DFT results

- Hf15Ga5Sn4 (space group Cmcm): r2SCAN ρ_calc 11.80 g/cm3, energy relative to competing phases 8 meV/atom, E_coh 5.60 eV atom⁻¹, Fermi-level density of states 0.38 per eV per atom
- Ni4Al3Si (space group P-3m1, trigonal): r2SCAN ρ_calc 5.80 g/cm3, energy relative to competing phases 67 meV/atom, Fermi-level density of states 0.33 per eV per atom
- Cu23O12 (space group P222, orthorhombic): r2SCAN ρ_calc 6.27 g/cm3, energy relative to competing phases 49 meV/atom, E_coh 4.01 eV atom⁻¹, Fermi-level density of states 0.20 per eV per atom
- K3Mg3SbAs2 (space group Cmme): r2SCAN+rVV10 ρ_calc 3.03 g/cm3, energy relative to competing phases 9 meV/atom, E_coh 2.71 eV atom⁻¹
- Zr6N (space group P-31m, trigonal): r2SCAN ρ_calc 6.43 g/cm3, energy relative to competing phases 18 meV/atom, E_coh 6.14 eV atom⁻¹, Fermi-level density of states 0.84 per eV per atom
- Na2Au (space group I4/mcm, tetragonal): r2SCAN+rVV10 ρ_calc 5.50 g/cm3, energy relative to competing phases -8 meV/atom, E_coh 2.26 eV atom⁻¹, Fermi-level density of states 0.29 per eV per atom
- Cd2AuAlS4 (space group I-42m, tetragonal): r2SCAN ρ_calc 5.20 g/cm3, energy relative to competing phases 70 meV/atom, E_coh 3.39 eV atom⁻¹
- Ti9CuC6Sb2 (space group C2/m, monoclinic): PBEsol ρ_calc 5.88 g/cm3, energy relative to competing phases -11 meV/atom, Fermi-level density of states 0.40 per eV per atom